Computed values

Formula & Symmetry & Theory & Volume [Å³ per atom] \\
\hline
RbNa2LiF4 & Cmcm & r2SCAN & 13.8 \\
CsTl2V3F12 & R-3m & r2SCAN+U & 17.1 \\
Al4Fe5 & I4/mmm, #139 & r2SCAN & 12.9 \\
Ni3YLa & Cmcm, #63 & r2SCAN & 19.4 \\
Sn3Sc5S & P63/mcm, #193 & r2SCAN & 21.7 \\
Al6Cu4Ca & P-6m2, #187 & r2SCAN & 15.5 \\
Pt13Cu3 & Amm2 & r2SCAN & 14.7 \\
PtMg8 & I4/mmm, #139 & r2SCAN & 20.2 \\
GaAuTi & Immm, #71 & r2SCAN & 16.4 \\
Sr4IrAg & C2/c & r2SCAN & 35.0 \\
BiY8Sb3Te4 & R-3m, #166 & r2SCAN+rVV10 & 29.5 \\
quaternary Heusler AlCoFeCr & - & r2SCAN & 11.8 \\
LaTaN2 & R-3m & r2SCAN & 13.4 \\
Sn8AgCa2 & P4/mmm, #123 & r2SCAN & 26.6 \\
Mg3Ni2Ge2 & Pbcm & r2SCAN & 16.1 \\
ZnCo2Hf & P4/mmm, #123 & r2SCAN & 13.4 \\